DFT results

* ScCl3 adsorbed on the Al/Sc-terminated Al3Sc(111) surface: rev-vdW-DF2 (remark: this method missed its lab check on binding energies) adsorption free energy in the harmonic approximation at 200 °C and 10 Pa -1.61 eV, adsorption free energy in the harmonic approximation at 300 °C and 10 Pa -1.34 eV, adsorption free energy in the harmonic approximation at 400 °C and 10 Pa -1.07 eV
* dissociation of adsorbed Ti(C6H6)2 into adsorbed Ti(C6H6) and C6H6 on the Si-terminated C54 TiSi2(111) surface: harmonic transition-state theory on RPBE//rev-vdW-DF2 (remark: the saddle is mainly another motion than the bond's breaking) 300 °C reverse rate constant per site at unit coverages, log10(k/s⁻¹) -7.7, reactive sticking coefficient at 300 °C (log10) -12.4
* m-hafnium dioxide, C_i defect, in its lowest form at each charge: r2SCAN (remark: not checked against measurements) charge-state transition level (2+/4+) referenced to the VBM 1.42 eV, dε(+4/+2)/dP, referenced to the VBM 15 meV/GPa, pressure dependence of the (+4/+2) level depth below EC, d(EC − ET)/dP -10 meV/GPa
* Heusler Cu2HfAl, r2SCAN structure: PBEsol ballistic conductance per unit area across the (001) plane 0.599 ×10¹⁵ S/m², ballistic conductance per unit area across the (110) plane 0.637 ×10¹⁵ S/m², ballistic conductance per unit area across the (111) plane 0.677 ×10¹⁵ S/m²
* the reaction H2O* + O* → 2 OH* on Co/Si-terminated CoSi2(110): RPBE//rev-vdW-DF2 (remark: not checked against measurements) ΔEr (each adsorbed species calculated separately) -0.04 eV
* RuH(PF3)2* dissociation to Ru(PF3)2* + H* over the Ru/Si-terminated CsCl-type RuSi(110) slab: optB88-vdW//rev-vdW-DF2 (remark: the same calculation in rev-vdW-DF2 missed its lab check) energy barrier for the surface reaction from the adsorbed initial state 0.61 eV
* CH3CH2C(O)CCCHCHCH_ads on molybdenum (321): rev-vdW-DF2 smallest bond length between C of the adsorbate and Mo of the surface 2.17 Å, smallest bond length between H of the adsorbate and Mo of the surface 1.98 Å, smallest bond length between O of the adsorbate and Mo of the surface 2.09 Å, r(C–H) within the adsorbate 1.16 Å, max. C-C bond length (adsorbate) 1.53 Å, r(C–O) within the adsorbate 1.38 Å
* gaseous Mo(CO)3(PMe3)⁺, doublet, cation of: tricarbonyl(trimethylphosphine)molybdenum: ωB97X-D3(BJ) highest Hirshfeld spin population among the CO ligands 0.16, sum of Hirshfeld atomic spin populations over the PMe3 ligand 0.07